Simulation summary

rev-vdW-DF2 run on Mo((CH3)3CN)2(N(CH3)2)2 adsorbed on Mo(110) precovered with 9.1 H per nm², 1.75 nm² cell finished: Bader charge on the adsorbate (net) = -1.44 e, adsorption-induced work function shift Δφ = -1.22 eV, top harmonic vibrational frequency of the adsorbed species = 3070 cm-1
optB88-vdW//r2SCAN+rVV10 run on bare TiN(100), reaction MeSH → SMe* + H* (by S-H scission, with the H going to the surface's N; MeSH = methanethiol), 1.16 nm² cell (remark: r2SCAN+rVV10 missed its lab check on barriers) finished: transition-state energy relative to the adsorbed state = 0.37 eV, transition-state level, with the zero of energy at the separated reactants = -0.41 eV
r2SCAN ΔSCF on HSE06 geometries run on Al2O3 on Al0.25Ga0.75N(0001), O atom (bonded to 3 Al at 1.82 to 1.95 Å; 5.2 Å from the defect's centre; 3.3 Å into the amorphous Al2O3 from the interface at the Ga face (0001) of Al0.25Ga0.75N) at an O vacancy (charge +2; 4.8 Å into the amorphous Al2O3 from the interface at the Ga face (0001) of Al0.25Ga0.75N) in a stack (remark: atoms' shifts narrowly missed their lab check; one small model of the interface; the glass has partly ordered; includes a wider rearrangement of the stack) finished: O 1s core-level shift relative to the same atom in the defect-free structure = 1.21 eV
transition-state theory on r2SCAN+rVV10 run on disordered RuO2 layer on Ru(0001), with 3.8 OH per nm² (a model of ruthenium's native oxide), MoCl5 adsorbed on a full inhibitor layer of acetic acid (bound by AcOH + OH* → C2H3O2* + H2O; 3.8 per nm²), 1.57 nm² cell (remark: not checked against measurements; its electronic state is in doubt; one patch of a glass that a learned potential made; with estimated vibrations) finished: E_a(molecular desorption, 400 °C) in the Arrhenius rate law = 1.46 eV, log10(ν_des / s⁻¹) for desorption of the intact molecule at 400 °C = 19.0, decadic logarithm of the molecular desorption rate constant in s⁻¹ at 250 °C = 4.9, decadic logarithm of the molecular desorption rate constant in s⁻¹ at 400 °C = 8.1, decadic logarithm of the molecular desorption rate constant in s⁻¹ at 550 °C = 10.0
DD-RSH-CAM run on alpha-Al₂O₃, F substituting for O (F_{O}) (remark: this charge state isn't settled) finished: d_min(F–Al), q = +1 = 1.95 Å, F displacement from the ideal lattice site, charge state +1 = 0.11 Å, d_min(F–Al), q = -1 = 1.70 Å, F displacement from the ideal lattice site, charge state -1 = 1.14 Å
PBEsol ΔSCF on r2SCAN+rVV10 geometries run on clean Ir(111), surface Ir atom (bonded to 9 Ir, and to O of the adsorbate; 0.1 Å above the adsorbate-free surface's top heavy atom) beside intact adsorbed EtCOOH, coverage 0.98 per nm² (remark: its lab check passed, but had no case like this) finished: Ir 4f7/2 core-electron binding energy (CEBE) from E_F on a scale anchored to one measured line = 60.71 eV, ΔE_B(Ir 4f7/2) relative to the substrate line = -0.10 eV
r2SCAN on HSE06 geometries run on β-Si3N4 (P63/m), Fe on Si's site, charge 0, spin 2, about Cs symmetry, nucleus: Si with 4 N at 1.73 to 1.74 Å, 3.02 Å from the atom with the most spin (remark: the ground state is unsure) finished: Voronoi spin population of the atom = 0.009 electrons
r2SCAN run on cubic zinc-blende GaN with 25% of the cations substituted by Zn and 12.5% by Nb, stress-free, one quasi-random Ga30Zn12Nb6N48 cell (remark: the same calculation in HSE06 missed its lab check) finished: theoretical bandgap energy (counting any defect levels) = 1.2 eV
r2SCAN+rVV10//rev-vdW-DF2 run on OH adsorbed on Si-terminated tetragonal MoSi₂(112), 1.24 nm² cell (remark: not checked against measurements; the surface itself rearranges; at best metastable in rev-vdW-DF2) finished: E_f per adsorbate at 14.5 nm⁻² (average, referenced to H₂O(g) and H₂(g)) = -1.10 eV, E_f per adsorbate at 19.4 nm⁻² (average, referenced to H₂O(g) and H₂(g)) = -0.93 eV
r2SCAN run on amorphous In-Ga-Zn-O (In:Ga:Zn = 5:1:6), Ga atom (with a share of the trapped electrons; neighbours O at 1.82, 1.91, 2.02 and 2.03 Å; nearest metal In at 2.85 Å; 1.67 Å from the defect) at an O vacancy (charge 0; the missing O was bonded to 1 In, 1 Ga and 2 Zn; nearest metals Ga at 1.7 Å, In at 1.8 Å, Zn at 1.9 Å, Zn at 2.8 Å and Zn at 2.9 Å) (remark: not checked against measurements; a learned potential made the glass; with the core hole its sign may differ) finished: initial-state Ga 1s core-level binding energy shift relative to the Ga average in the defect-free film = 0.19 eV, initial-state ΔBE(Ga 1s) vs. the same atom without the defect = 0.39 eV
HSE06 run on polar orthorhombic HfO₂ (Pca2₁), vanadium substituting for Hf finished: d_min(V–O), q = -2 = 2.09 Å, V displacement from the ideal lattice site, charge state -2 = 0.25 Å
B2GP-PLYP-D3(BJ)//ωB97X-D3(BJ) run on gas-phase dissociative ionization e⁻ + Y(SMe)3 → Y(SMe)2⁺ + SMe + 2 e⁻ (remark: not checked against measurements) finished: thermochemical threshold E_th(0 K) = 9.66 eV
r2SCAN run on amorphous In-Ga-Zn-O (In:Ga:Zn = 3:2:1), O atom (bonded to 2 In and 1 Zn at 1.91 to 2.12 Å), defect-free, quenched sample 1 (remark: such values missed their lab check; a learned potential made the glass) finished: electric quadrupole coupling constant C_Q of the O-17 nucleus = 4.87 MHz, quadrupolar asymmetry parameter η_Q = 0.20
DD-PBE0 run on fluorine substituting for oxygen in amorphous indium gallium zinc oxide (In:Ga:Zn = 4:2:3), at an O site originally bonded to Ga at 1.82 Å, Zn at 1.97 Å, Zn at 2.02 Å, In at 2.26 Å (remark: a learned potential made the glass; not checked against measurements; one site in one model) finished: energy change on filling the oxygen vacancy from ½F₂ (charge 0 before and +1 after, Fermi level at the conduction band edge, negative if favourable) = -4.16 eV, energy change on filling the oxygen vacancy from ½F₂ (charge +2 before and +1 after, Fermi level at the conduction band edge, negative if favourable) = -4.40 eV
PBEsol ΔSCF on HSE06 geometries run on amorphous SiO2 on amorphous InGaZnO4 (model 2), In atom (bonded to 6 O at 2.09 to 2.42 Å; 6.1 Å into the amorphous InGaZnO4 from the interface) in a stack (remark: atoms' shifts narrowly missed their lab check; one small model of the interface) finished: In 3d BE shift (reference: mean peak position inside the amorphous InGaZnO₄ film) = 0.37 eV, initial-state ΔBE(In 3d) vs. mean line in the a-InGaZnO₄ interior = 0.38 eV, final-state term of ΔE_B(In 3d) relative to the mean line inside the a-InGaZnO₄ = -0.01 eV
PBE0-D3(BJ)//ωB97X-D3(BJ) run on gaseous Nb(O)Me, name: methyloxoniobium (remark: the singlet is spin-contaminated, so the true gap is probably about twice this) finished: singlet energy relative to the triplet (without ZPE) = 0.29 eV
rev-vdW-DF2 run on CH₂CC adsorbed on Al₃Sc(111) exposing both Al and Sc atoms (remark: this method missed its lab check) finished: reaction energy of formation from gaseous CH₄ and gaseous H₂ = 4.12 eV
r2SCAN run on amorphous In-Ga-Zn-O (In:Ga:Zn = 3:1:2), O atom (bonded to 2 In and 1 Zn at 2.01 to 2.14 Å), defect-free, quenched sample 7 (remark: such values missed their lab check; a learned potential made the glass; the sign means little, as η is near 1) finished: electric quadrupole coupling constant C_Q of the O-17 nucleus = -3.18 MHz, quadrupolar asymmetry parameter η_Q = 1
HSE06 (partly with r2SCAN force constants) + T-matrix and Boltzmann transport run on AlAs, C substituting for Al (C_{Al}), charge -1, no free-carrier scattering, 1e20 defects/cm³ (remark: the same calculation in r2SCAN missed its lab check on dopants that give free carriers; from a small supercell, whose images affect the defect strongly; the force constants are rough) finished: mean inverse phonon lifetime at 0.5 THz from the defect mass difference alone = 0.00062 ns⁻¹, mean inverse phonon lifetime at 1 THz from the defect mass difference alone = 0.011 ns⁻¹, mean inverse phonon lifetime at 1.5 THz from the defect mass difference alone = 0.064 ns⁻¹, mean inverse phonon lifetime at 2 THz from the defect mass difference alone = 0.27 ns⁻¹, mean inverse phonon lifetime at 3 THz from the defect mass difference alone = 2.8 ns⁻¹, mean inverse phonon lifetime at 4 THz from the defect mass difference alone = 3.9 ns⁻¹
LAK on r2SCAN geometries run on amorphous In-Ga-Zn-O (In:Ga:Zn = 5:1:3), O atom (bonded to 3 In at 2.06 to 2.08 Å), defect-free, quenched sample 3 (remark: such values missed their lab check; a learned potential made the glass) finished: electric quadrupole coupling constant C_Q of the O-17 nucleus = 4.35 MHz
r2SCAN run on O vacancy (V_O) in an MIM stack of amorphous SiO₂ with TiN(001) electrodes, 1.7 more O atoms/nm², 2.0 Å from the electrode's outer plane at interface 1, at a site bonded to 2 Si + 1 Ti, 8.6×10¹³ per cm² (remark: one site in one model; not checked against measurements) finished: formation energy with the electron reservoir at the electrode Fermi level and O₂ molecules as the atomic reservoir = 5.59 eV, gettering energy of this site's O into the electrode on an inner N site, the N moving towards the interface or into it (negative if exothermic) = 3.70 eV, energy change on transferring O from this site to a pre-existing N vacancy in the gate metal (negative if favorable) = 0.89 eV, energy change on moving this site's O atom to the closer interface (negative if energetically favorable) = 1.63 eV
PBE0-D3(BJ)//ωB97X-D3(BJ) run on gas-phase dissociative electron attachment e⁻ + ZnEt(nBu) → Zn(nBu) + C2H5⁻ (remark: not checked against measurements) finished: thermochemical threshold E_th(0 K) = 3.09 eV
HISS run on N_O in amorphous In-Zn oxide (In:Zn = 1:3), at an O site originally bonded to Zn at 1.96 Å, Zn at 1.96 Å, Zn at 2.00 Å, Zn at 2.05 Å (remark: a learned potential made the glass; not checked against measurements, and a related check on crystals missed; one site in one model) finished: energy change on filling the oxygen vacancy from ½N₂ (charge 0 before and -1 after, Fermi level at the conduction band edge, negative if favourable) = -0.64 eV, energy change on filling the oxygen vacancy from ½N₂ (charge +2 before and -1 after, Fermi level at the conduction band edge, negative if favourable) = -1.28 eV
PBEsol run on wurtzite AlN with Ca on 8.33% of the cation sites and Si on 8.33% of the cation sites, (0001) film at +3% biaxial strain, one quasi-random Al40Ca4Si4N48 cell, single domain (remark: not checked against measurements) finished: elastic stiffness C11 = 287 GPa, elastic stiffness C12 = 95 GPa, elastic stiffness C13 = 106 GPa, elastic stiffness C33 = 235 GPa, elastic stiffness C44 = 108 GPa
rev-vdW-DF2 run on TiF₂ (Fm-3m) (remark: not checked against measurements; open d shells are described poorly without a U) finished: E_f = -2.8 eV/atom
harmonic transition-state theory on RPBE//rev-vdW-DF2 run on reaction cyclo[CH(SiH)CHCHCHCH]* → (Cp)* + SiH* on Ni/Si-terminated NiSi(010) (axes b < a < c) finished: decadic logarithm of the forward rate coefficient in s⁻¹ at 200 °C = 7.5, decadic logarithm of the forward rate coefficient in s⁻¹ at 300 °C = 8.6, decadic logarithm of the forward rate coefficient in s⁻¹ at 400 °C = 9.4, log10 k_b (s⁻¹ per site, unit coverages) at 300 °C = 5.5
LDA run on SrTiO₃ (perovskite, 4 f.u. cell, 1 La in place of Sr, 1 Al in place of Ti), lowest arrangement found, (110) film at +2% biaxial strain, space group P1, pseudocubic axes a ≤ b, single domain at 0 K and fixed strain (remark: the same calculation in r2SCAN+rVV10 missed its lab check; functionals disagree on how polar it is; for one orientation of the dopants; the cell is polar, so this may be a frozen ferroelectric's response; r2SCAN+rVV10 missed a lab check of how strain shifts anatase's soft mode; omits the quantum motion that keeps real SrTiO3 non-polar) finished: induced OOP polarization at 1 MV/cm (dielectrically softer sense) = 12.29 μC/cm², ESD (1 MV/cm, field normal to film, softer sense) = 4.47 J/cm³
r2SCAN+SOC + Boltzmann transport with a constant mean free path run on SrPt₂As₂ (P2₁/c), r2SCAN structure, axes b < c < a (remark: the same calculation in r2SCAN missed its lab check; so anisotropic that a polycrystal's value can lie far from the mean) finished: apparent carrier concentration from the magnitude of the mean Hall coefficient at 295 K = 7.64 ×10²² cm⁻³, Hall mobility per nanometre of carrier mean free path (T = 295 K) = 0.324 cm2/V·s
r2SCAN+rVV10 run on gadolinium-doped wurtzite AlN (16.7% of cation sites), (0001) film at +2% biaxial strain, one quasi-random Al40Gd8N48 cell (remark: this method missed its lab check) finished: k_t^2 = 11.9 %
transition-state theory on HSE06-D3(BJ)//r2SCAN+rVV10 run on (2×1)-reconstructed Si(100) carrying one H on every dimer atom, etch step (*Si)SiF3 + HF(g) + HF(g) → *SiH + HF(g) + SiF4(g) (HF breaking the last Si-Si back bond, with a second HF as the proton's relay; once the site has reacted with 2 HF), 1.18 nm² cell (remark: r2SCAN+rVV10 missed its lab check on barriers) finished: log10 of the unimolecular rate constant in s⁻¹ at 25 °C, adsorbed state to transition state = -16.5, log10 of the unimolecular rate constant in s⁻¹ at 250 °C, adsorbed state to transition state = -4.3, log10 of the unimolecular rate constant in s⁻¹ at 600 °C, adsorbed state to transition state = 2.2
r2SCAN ΔSCF run on bixbyite In₂O₃ (Ia-3), N interstitial defect (Nᵢ), charge +3, atom: In with 6 O at 2.08 to 2.43 Å, 2.8 Å from the defect (remark: such values missed their lab check, which had only other elements) finished: In 3d XPS chemical shift vs. the equivalent site in the defect-free crystal = 1.33 eV, In 3d BE shift referenced to the mean over In sites in the pristine host = 1.29 eV, initial-state component of the indium 3d XPS chemical shift, referenced to the same crystallographic site in the defect-free host = 1.37 eV, core-hole screening component of the indium 3d XPS chemical shift vs. the same crystallographic site in the defect-free crystal = -0.04 eV
PBE0-D3(BJ)//ωB97X-D3(BJ) run on the gas-phase reaction CoCp(CO) + Si(CH3)(OSiH3)3 → Co(Si(OSiH3)3)(CH3)Cp(CO), second reactant: a molecular model of a methyl; surface modeled: a low-k organosilicate (remark: not checked against measurements; a species has a lower, rearranged form; a species is a high-lying singlet, not what would really form) finished: Δ_rH(298 K) = 7.9 kJ mol⁻¹